| Compound | Symmetry | System | Method | Result |
|---|---|---|---|---|
| SrSiO3 | R3m | on the lattice of SrCO3 | HSE06 | calculated minimum direct energy gap 4.157 eV |
| Zn2HfO4 | Imma, no. 74 | - | HSE06 | calculated minimum direct energy gap 4.371 eV |
| AuLiCuPSe4 | I-4, no. 82 | +1.5% uniaxial deformation along [001], cell otherwise fixed | SCAN0 | calculated minimum direct energy gap 2.382 eV; strain energy per atom 0.646 meV atom⁻¹; stress along the uniaxial loading direction (positive for tension) 0.861 GPa |
| ZnAl4As4S | R3m, no. 160 | - | Hartree-Fock | calculated minimum direct energy gap 8.329 eV |
| K2Te | Cmcm | - | HLE17 | calculated minimum direct energy gap 2.147 eV |
| Ba4SeTe3 | Cmmm | +0.8% biaxial strain in the (001) plane | revM11 | calculated minimum direct energy gap 6.736 eV |
| Be3Hg2Se3Te2 | Cm, no. 8 | - | mTASK | calculated minimum direct energy gap 1.396 eV |
| CaAl2Ge2O8 | P-3, no. 147 | in the unit cell of SrAl2Ge2O8 | DD-RSH-CAM | calculated minimum direct energy gap 8.203 eV |